Computed values

- trigonal TiCr3Al2C2 in P3m1, strained +2.25% in shear between [1-100] and [11-20]: PET-OMAD-S (machine-learned potential) energy difference ΔE with respect to the unstrained lattice 1.882 meV/atom, τ 2.396 GPa
- Na2H2OTe in Pm, -1% uniaxial strain along [010]: MACE-MPA-0 (machine-learned potential) energy difference ΔE with respect to the unstrained lattice 0.212 meV/atom, uniaxial stress (tension positive) -0.370 GPa
- rhombohedral K3Cu3As2 in R-3m, +1.5% isotropic strain within the (0001) plane: DFT-r2SCAN energy difference ΔE with respect to the unstrained lattice 1.285 meV/atom, average in-plane stress (tensile positive) 0.634 GPa
- trigonal MgNi2O3 in P-3m1, under biaxial strain of -3% in the (0001) plane, other dimensions fixed: PET-OMat-S (machine-learned potential) energy difference ΔE with respect to the unstrained lattice 22.89 meV/atom, average in-plane stress (tensile positive) -13.89 GPa
- MgBi in P-6m2, -2% biaxial strain in the (0001) plane: DFT (LDA) (remark: doubtful) energy difference ΔE with respect to the unstrained lattice 3.059 meV/atom
- cubic ordered PbSe0.25S0.75 in Pm-3m, under biaxial strain of +2.4% in the (001) plane, other dimensions fixed: PET-OMat-S (machine-learned potential) energy difference ΔE with respect to the unstrained lattice 12.49 meV/atom, average in-plane stress (tensile positive) 2.813 GPa
- rhombohedral Ga7P5As2 in R3m, +1.5% isotropic strain within the (10-10) plane: DFT-PBE energy difference ΔE with respect to the unstrained lattice 4.423 meV/atom, average in-plane stress (tensile positive) 2.260 GPa
- rhombohedral AlBNAs in R3m, under biaxial strain of -2.25% in the (10-10) plane, other dimensions fixed: PET-OMat-S (machine-learned potential) energy difference ΔE with respect to the unstrained lattice 15.00 meV/atom, average in-plane stress (tensile positive) -9.032 GPa
- tetragonal TiZnGa2 in P4/mmm, +1.5% strain along the [001] axis, no transverse cell relaxation: PET-OMat-S (machine-learned potential) energy difference ΔE with respect to the unstrained lattice 1.853 meV/atom, uniaxial stress (tension positive) 2.583 GPa
- trigonal SnGe2SeTe2 in P3m1, strained +5.4% in shear between [0001] and [1-100]: DFT (LDA) energy difference ΔE with respect to the unstrained lattice 10.26 meV/atom, τ 2.306 GPa
- monoclinic Zr2TiPtSi4 in Pm, -2% isotropic strain within the (001) plane: DFT-PBEsol energy difference ΔE with respect to the unstrained lattice 6.386 meV/atom, average in-plane stress (tensile positive) -3.518 GPa
- hexagonal Ti3Pt3GeSi2 in P-62m, +2% isotropic strain within the (0001) plane: DFT-PBEsol energy difference ΔE with respect to the unstrained lattice 10.21 meV/atom, average in-plane stress (tensile positive) 5.258 GPa
- monoclinic MgZn2O3 in Cm, -2% isotropic strain within the (001) plane: rigid-ion Morse (force field) energy difference ΔE with respect to the unstrained lattice 5.342 meV/atom, average in-plane stress (tensile positive) -3.777 GPa
- tetragonal RuNiAl2 in P4/mmm, under biaxial strain of +2% in the (110) plane, other dimensions fixed: PET-MAD-S 1.6 (machine-learned potential) energy difference ΔE with respect to the unstrained lattice 12.96 meV/atom, average in-plane stress (tensile positive) 7.872 GPa
- trigonal Hf2NbN3 in P-3m1, uniaxial strain ∥ [0001]: +1.5%: DFT-PBEsol (remark: doubtful) energy difference ΔE with respect to the unstrained lattice 2.527 meV/atom
- PtSSe, ultrathin sheet, strained +1.6% along both in-plane axes: DFT-PBEsol energy difference ΔE with respect to the unstrained lattice 5.379 meV/atom, mean in-plane 2D stress (positive = tensile) 1.537 N/m
- orthorhombic ordered Hf0.75Ti0.25O2 in Immm, uniaxial strain ∥ [100]: +3%: PET-OMat-S (machine-learned potential) energy difference ΔE with respect to the unstrained lattice 12.12 meV/atom, uniaxial stress (tension positive) 10.42 GPa
- ScSi2TaO8 in I-4m2, -0.75% biaxial strain in the (110) plane: MACE-MPA-0 (machine-learned potential) energy difference ΔE with respect to the unstrained lattice 1.282 meV/atom, average in-plane stress (tensile positive) -2.561 GPa
- SnPtSe4, ultrathin sheet, strained +0.5% along both in-plane axes: DFT-r2SCAN energy difference ΔE with respect to the unstrained lattice 0.483 meV/atom, mean in-plane 2D stress (positive = tensile) 0.464 N/m
- brannerite-type ZnV2O6 in C2/m, -2.4% isotropic strain within the (001) plane: DFT-r2SCAN (remark: doubtful) energy difference ΔE with respect to the unstrained lattice 8.430 meV/atom
- γ-Si3N4, -2.4% isotropic strain within the (001) plane: PET-OMat-S+D3(BJ) (machine-learned potential) energy difference ΔE with respect to the unstrained lattice 18.87 meV/atom, average in-plane stress (tensile positive) -15.87 GPa
- cubic ordered Ba0.5Sr0.5Ti0.5Zr0.5O3 in F-43m, -1.6% isotropic strain within the (001) plane: rigid-ion Morse (force field) energy difference ΔE with respect to the unstrained lattice 6.692 meV/atom, average in-plane stress (tensile positive) -5.155 GPa
- Pt6Si2Ge in P-6, +1.8% shear strain between [0001] and [11-20]: MACE-MPA-0 (machine-learned potential) energy difference ΔE with respect to the unstrained lattice 0.706 meV/atom, τ 0.831 GPa
- trigonal Ge7C in P3m1, strained +4.5% in shear between [0001] and [1-100]: MACE-MPA-0 (machine-learned potential) energy difference ΔE with respect to the unstrained lattice 3.906 meV/atom, τ 1.340 GPa
- MnFeNi6 in P4/mmm, +2.4% biaxial strain in the (001) plane, other dimensions held: PET-OMat-S (machine-learned potential) energy difference ΔE with respect to the unstrained lattice 15.07 meV/atom, average in-plane stress (tensile positive) 8.494 GPa
- rhombohedral ordered Sn0.125Si0.875 in R3m, under biaxial strain of +2% in the (0001) plane, other dimensions fixed: DFT-PBE energy difference ΔE with respect to the unstrained lattice 9.970 meV/atom, average in-plane stress (tensile positive) 3.523 GPa
- mu-Mo6Co7, -0.8% isotropic strain within the (0001) plane: EAM (force field) energy difference ΔE with respect to the unstrained lattice 2.010 meV/atom, average in-plane stress (tensile positive) -2.998 GPa
- orthorhombic tridymite (SiO2) in C2221, uniaxial strain ∥ [100]: -0.75%: PBE+D3(BJ) energy difference ΔE with respect to the unstrained lattice 0.319 meV/atom, uniaxial stress (tension positive) -0.427 GPa
- BiSb5Se3Te6, ultrathin sheet, uniaxial strain ε_xx = +1.5%, x ∥ shortest lattice vector: CHGNet 0.3.0 (machine-learned potential) energy difference ΔE with respect to the unstrained lattice 0.252 meV/atom, σ_2D (uniaxial, tensile positive) 0.180 N/m
- orthorhombic ordered Sn0.5Ge0.125Si0.375 in Pmm2, +1.2% isotropic strain within the (010) plane: DFT-PBE energy difference ΔE with respect to the unstrained lattice 2.745 meV/atom, average in-plane stress (tensile positive) 1.315 GPa
- monoclinic ordered MoS0.25Te1.75 in Pm, strained +3.6% in shear between [100] and [001]: DFT (LDA) energy difference ΔE with respect to the unstrained lattice 1.899 meV/atom, τ 0.697 GPa
- rhombohedral MnFe2Al in R-3m, -2% isotropic strain within the (11-20) plane: SevenNet-l3i5+D3(BJ) (machine-learned potential) energy difference ΔE with respect to the unstrained lattice 11.12 meV/atom, average in-plane stress (tensile positive) -8.301 GPa